DFT results

Q: What does DLPNO-CCSD(T)/CBS//B3LYP-D4 plus ωB97M-V/SMD solvation give for the reaction H2O + B(OH)2(OB(OH)2) → 2 B(OH)3 in aqueous solution (in pure water, 1 M undissociated molecules, continuum solvation only) (remark: checked against only a few measurements)?
A: The reaction Gibbs energy ΔrG at 25 °C is -17.5 kJ mol⁻¹.

Task: estimate the ωB97M-V/C-PCM//B3LYP-D4 result for the reaction H2O + SiHBr(SiH3)2 → HBr + SiH(OH)(SiH3)2 in aqueous solution (in pure water, 1 M undissociated molecules, continuum solvation only) (remark: checked against only a few measurements).
Answer: reaction Gibbs energy ΔrG at 25 °C 12.8 kJ mol⁻¹

Task: estimate the DLPNO-CCSD(T)/CBS//B3LYP-D4 plus ωB97M-V/SMD solvation result for the aqueous reaction H2O2 + Ge(OH)3(OGeH3) → Ge(OH)3(OOH) + GeH3(OH) (undissociated molecules at 1 mol/L in pure water, no explicit solvent) (remark: checked against only a few measurements).
Answer: reaction Gibbs energy ΔrG at 25 °C 20.0 kJ mol⁻¹

Task: estimate the LC-ωPBE-D3(BJ)/SMD//B3LYP-D4 result for the reaction CH3C(O)OOH + GeH(GeH3)3 → CH3COOH + GeH(GeH3)2(OGeH3) in aqueous solution (in pure water, 1 M undissociated molecules, continuum solvation only) (remark: checked against only a few measurements).
Answer: reaction Gibbs energy ΔrG at 25 °C -337.6 kJ mol⁻¹

Task: estimate the ωB97M-V/SMD//B3LYP-D4 result for the aqueous process yielding SiF2(OSiH3)(OS(O)2(OH)) + SiH3(OH) from SiF2(OSiH3)2 + H2SO4 (in pure water, 1 M undissociated molecules, continuum solvation only) (remark: checked against only a few measurements).
Answer: reaction Gibbs energy ΔrG at 25 °C 41.7 kJ mol⁻¹ and electronic energy of reaction 35.7 kJ mol⁻¹

Task: estimate the PBE0-D3(BJ)/SMD//B3LYP-D4 result for the aqueous process yielding Si(OH)(NH2)2(OP(O)(OH)2) + SiH3(OH) from Si(OH)(NH2)2(OSiH3) + H3PO4 (in pure water, 1 M undissociated molecules, continuum solvation only) (remark: checked against only a few measurements).
Answer: reaction Gibbs energy ΔrG at 25 °C -21.1 kJ mol⁻¹

Task: estimate the ωB97M-V/SMD//B3LYP-D4 result for the aqueous reaction HF + In(OH)2(OInF2(H2O))(H2O) → InF3(H2O) + In(OH)3(H2O) (undissociated molecules at 1 mol/L in pure water, no explicit solvent) (remark: checked against only a few measurements; the continuum hydrates HF too weakly).
Answer: reaction Gibbs energy ΔrG at 25 °C 7.0 kJ mol⁻¹ and electronic energy of reaction 27.7 kJ mol⁻¹

Task: estimate the r2SCAN-D4/SMD//B3LYP-D4 result for the aqueous reaction HOOCCOOH + Hf(OH)3(OHf(OH)3) → Hf(OH)3(OC(O)(C(O)(OH))) + Hf(OH)4 (in pure water, 1 M undissociated molecules, continuum solvation only) (remark: checked against only a few measurements).
Answer: reaction Gibbs energy ΔrG at 25 °C -1.6 kJ mol⁻¹

Task: estimate the LC-ωPBE-D3(BJ)/SMD//B3LYP-D4 result for the aqueous reaction H3PO4 + Sn(OH)3(OSi(OH)3) → Sn(OH)3(OP(O)(OH)2) + Si(OH)4 (undissociated molecules at 1 mol/L in pure water, no explicit solvent) (remark: checked against only a few measurements).
Answer: reaction Gibbs energy ΔrG at 25 °C -10.6 kJ mol⁻¹

Task: estimate the ωB97M-V/C-PCM//B3LYP-D4 result for the aqueous reaction H2O + SiH(OH)(SiH3)2 → SiH(OH)2(SiH3) + SiH4 (undissociated molecules at 1 mol/L in pure water, no explicit solvent) (remark: checked against only a few measurements).
Answer: reaction Gibbs energy ΔrG at 25 °C -114.3 kJ mol⁻¹

Q: What does PBE0-D3(BJ)/SMD//B3LYP-D4 give for the aqueous process yielding Si(OSiH3)3(OP(O)(OH)2) + H2 from H3PO4 + SiH(OSiH3)3 (in pure water, 1 M undissociated molecules, continuum solvation only) (remark: checked against only a few measurements)?
A: The reaction Gibbs energy ΔrG at 25 °C is -71.7 kJ mol⁻¹.

Q: What does PBE0-D3(BJ)/SMD//B3LYP-D4 give for the solution-phase process Si(NH2)3(N(SiH3)2) + H2O2 → Si(NH2)3(OOH) + SiH3(NHSiH3) (solvent: water) (in pure water, 1 M undissociated molecules, continuum solvation only) (remark: checked against only a few measurements)?
A: The reaction Gibbs energy ΔrG at 25 °C is -21.2 kJ mol⁻¹.